α-zirconium nitride iodide
functional: DFT-HSE06
computed band gap: 2.2 eV

Bi2SiTe4 [R-3m, rhombohedral]
functional: DFT-HSE06
computed band gap: 0.9 eV

RhPtO2 [R-3m, rhombohedral]
functional: DFT-r2SCAN
net magnetization: 0.0 μB per atom

BaScO2F [P4/mmm]
functional: DFT-r2SCAN
net magnetization: 0.0 μB per atom

magnesium chromate (MgCrO4) [Cmcm, orthorhombic], temperature: 300
functional: DFT-r2SCAN
four-phonon scattering rate of heat-carrying phonons normalized to their total rate at room temperature (Boltzmann equation, r2SCAN functional): 9 %
phonon MFP at 50% of cumulative κL at room temperature from the Boltzmann transport equation with r2SCAN: 23.3 nm

Hf3Lu2Ca3O12 [Ia-3d, cubic]
functional: DFT-HSE06
computed minimum direct energy gap: 5.53 eV
computed energy gap including spin-orbit interaction: 5.51 eV

strontium azide (Sr(N3)2) [I4/mmm, tetragonal]
functional: DFT-r2SCAN
computed band gap: 3.3 eV

LiBiS2 [Fd-3m]
functional: DFT-HSE06
computed band gap: 2.5 eV